Calculated properties

Within r2SCAN meta-GGA, S at the (10-12)[1-210] symmetric tilt grain boundary in hcp Ru (1.46 solute atoms per nm²) (remark: this method missed its lab check) is found to have a segregation energy from its most stable site in bulk Ru (negative if bound) (most stable site) of -1.46 eV.